Pt (space group Fm-3m), Ir substituting for Pt, 1 in 27
functional: r2SCAN
density of states within about 0.4 eV of the Fermi energy: 1.469 states/eV per atom

Sc₃Co₂Zn₃ (space group #189)
functional: WC
density of states within about 0.4 eV of the Fermi energy: 0.805 states/eV per atom

Rb₂Au₂SeTe (space group #38)
functional: SG4
effective mass of electrons: 0.49 m_e

Au₄In₃Sn₃Sb₂ (space group #8), neutral Sn-on-In antisite defect (site 3 of 3), supercell of 36 atoms
functional: PBEsol
density of states within about 0.4 eV of the Fermi energy: 0.411 states/eV per atom

Mg₂Hg₄S₂TeSe₃ (space group #1)
functional: PBEsol
compression modulus: 50 GPa

La₃YBi₃Sb (space group #38)
functional: PET-OMat-S (machine-learned potential)
arithmetic mean of the Voigt and Reuss shear moduli: 23.78 GPa
Hill-averaged Young's modulus: 61.35 GPa
maximum zone-centre phonon frequency ω_max of the modelled cell: 140.1 cm-1
formation energy referenced to the Cmmm phases of La₃YSb₄ and La₃YBi₄: 2.224 meV/atom
Voigt-Reuss-Hill Poisson ratio ν_VRH: 0.290
longitudinal wave velocity of the polycrystalline aggregate: 3.298 km s⁻¹

CdZn₂Se₃, neutral Zn-on-Cd antisite defect in a sheet, 36-atom cell, μ_i = μ_i(pure element)
functional: r2SCAN
energy of formation: -0.3 eV

TbNiAl₂ (space group #63)
functional: r2SCAN
density of states within about 0.2 eV of the Fermi energy: 0.465 states/eV per atom
spin polarisation near the Fermi level: -34.81 %
maximum local spin moment: 6.060 μB

InAl₂C (space group #194)
functional: PET-OMAD-S (machine-learned potential)
elastic tensor component C44: 8.42 GPa
Voigt-Reuss-Hill Poisson ratio ν_VRH: 0.341
longitudinal wave velocity of the polycrystalline aggregate: 5.503 km s⁻¹
transverse sound velocity v_t of the polycrystalline aggregate: 2.701 km s⁻¹
Θ_D (elastic): 368.8 K

In₃GaSe₃S (space group #26)
functional: HISS
calculated E_gap: 1.8 eV

ZrV3C4 (space group R-3m)
functional: PBEsol
calculated E_gap: 0.0 eV

Ca5Ag (space group C2/m)
functional: HISS
density of states within about 0.4 eV of the Fermi energy: 0.784 states/eV per atom